DFT results

Within ωB97M-V//r2SCAN+rVV10, the reaction Zr(CH3COO)* + 3 F* → Zr vacancy + ZrF3(CH3COO)(g) at a top Zr atom (originally bonded to 6 F) on β-ZrF4 (100) surface (1.54 nm² cell) (remark: not checked against measurements) is found to have an energy required for desorption of the etch product of 4.32 eV.
The reaction Co(en)* + 2 Cl* → CoCl2(en)(g) (en = ethylenediamine) at the added Co atom (originally bonded to 4 Cl) on CoCl2(10-14) with one added CoCl2 unit (1.49 nm² cell) was studied in rev-vdW-DF2//r2SCAN+rVV10 (remark: not checked against measurements; its electronic state is in doubt), where its energy required for desorption of the etch product equals 1.50 eV.
The reaction Sn(C2H5)3* + F* → Sn vacancy + SnF(C2H5)3(g) at a top Sn atom (originally bonded to 5 O and 1 F) on fluorinated rutile SnO2(110) surface with F coverage of 9.3 nm⁻² (1.29 nm² cell) was studied in rev-vdW-DF2//r2SCAN+rVV10 (remark: not checked against measurements; a state may be metastable; sensitive to the slab's thickness), where its energy required for desorption of the etch product equals 2.05 eV.
The reaction ZrBr2* + 2 F* → Zr vacancy + ZrF2Br2(g) at a top Zr atom (originally bonded to 6 F; already out on the surface, 6.4 Å from its lattice site) on F-covered monoclinic ZrO2(-111), 18.0 F atoms/nm² (in a rebuilt form of the surface, 1.33 nm² cell) was studied in ωB97M-V//r2SCAN+rVV10 (remark: not checked against measurements; the surface has many rebuilt forms, and lower ones may exist; the surface is metastable, as it has a lower form), where its energy required for desorption of the etch product equals 2.65 eV.